Calculated properties

Crystal	Case	Method	Remark	Result
freestanding Hf0.5Zr0.5O2 membrane with (011) faces and 5 cation layers, derived from the monoclinic P21/c polymorph	alternating Hf/Zr atomic layers, clean surfaces	r2SCAN+rVV10	the same calculation in HSE06 missed its lab check; the k-mesh can miss a band edge	bulk-referenced ionization potential on the side with the higher vacuum level 6.74 eV; IP (bulk VBM, lower-vacuum-level side) 6.35 eV
a free-standing (101) film of 8 cation layers cut from polar orthorhombic (Pca21) HfO2	polar axis c, at +1.5% biaxial strain, with 1 × (OH⁻ added on the positive face and H⁺ added on the negative face) per 37 Å² cell	one-shot HSE06 on r2SCAN+rVV10 orbitals and geometries	this method missed its lab check; sensitive to the arrangement of H; the k-mesh can miss a band edge	ionization energy from the bulk VBM at the positive polar surface 8.35 eV; bulk-referenced IP on the negative side of the polarization 6.71 eV
unsupported 4-cation-layer ZrO2 (010) slab cleaved from the centrosymmetric orthorhombic Pbcn phase	orientation given in the axes of a 5.0 × 5.6 × 5.2 Å cell, both faces clean	HSE06 on r2SCAN+rVV10 geometries	not checked against measurements; the Pbcn crystal isn't quite a minimum; it may have no barrier to the lower form; only metastable; the k-mesh can miss a band edge	IP (average of both sides) 5.28 eV; depth of the conduction band minimum below the vacuum level, averaged over both faces 1.25 eV; calculated band gap (counting any surface states) 4.03 eV